Simulation summary

| Formula | Symmetry | System | Functional | Result |
|---|---|---|---|---|
| AgCu4Al3 | P3m1 | - | EAM (force field) | isotropic shear modulus μ (Hill approximation) 28.18 GPa; polycrystalline Young's modulus (Hill) 77.32 GPa; elastic stiffness c11 142.2 GPa; elastic stiffness c12 91.63 GPa; elastic stiffness c13 72.11 GPa; elastic stiffness c33 150.1 GPa |
| orthorhombic perovskite SrZrO3 | No. 62 | carbon incorporated on the oxygen sublattice (site 1 of 2), 1-in-24 replacement | HISS | calculated largest gap near EF 2.997 eV; calculated E_LUMO − E_HOMO 2.997 eV; net spin magnetic moment per cell 2 μ_B; largest single-site spin moment (m_max) 1.209 μ_B |